First-principles data

| crystal | space group | system | theory | remark | result |
|---|---|---|---|---|---|
| Ga4CoIrSc2 | Amm2 | - | DFT-PBEsol | - | electronic DOS in a window of about ±0.2 eV centered on the Fermi energy 0.685 states/eV per atom |
| Al2B4SbPAs4 | Cm | - | DFT-PBEsol | doubtful: the gap is so narrow that the bands may be crossed or inverted | calculated E_gap 0.04 eV |
| SnCdSb2 | Amm2 | - | revTPSS | - | electronic DOS in a window of about ±0.4 eV centered on the Fermi energy 0.236 states/eV per atom |
| rammelsbergite (NiAs2) | Pnnm | +2.25% biaxial strain in the (001) plane | DFT-PBEsol | - | electronic DOS in a window of about ±0.2 eV centered on the Fermi energy 0.419 states/eV per atom; ΔE vs. the undeformed cell 9.691 meV per atom; average in-plane stress (tensile positive) 4.199 GPa |
| Co2TiTa | Pmmm | ordered Pmmm structure | PBEsol+DMFT | - | maximum long-time d-shell magnetic moment in the paramagnetic phase 0.736 μB; maximum equal-time d-shell moment 1.622 μB; quasiparticle mass enhancement 1.876 |
| VNa3SSe3 | R3m | at the lattice parameters of Ag3VSSe3 | hybrid DFT (HSE06) | - | calculated minimum direct band gap 2.778 eV |
| Al2ZnO4 spinel | - | (111) biaxial strain, ε = +1.2% | DFT-PBEsol | - | hole effective mass (harmonic mean over directions) 0.883 mₑ; ΔE vs. the undeformed cell 3.447 meV per atom; average in-plane stress (tensile positive) 5.000 GPa |
| RuTiBa4O8 | Cmmm | -1.5% axial strain along [010] at fixed cross-section | hybrid DFT (HSE06) | - | maximum spin magnetic moment on a single atom 1.473 μB |